First-principles data

According to r2SCAN+D3(BJ), AgAuAsPO4 (Pm) (remark: doubtful: the cell and its end members may not have kept one structure) has a mixing enthalpy with respect to Pm AgAuP2O4 and Pm AgAuAs2O4 of 15.30 meV atom⁻¹.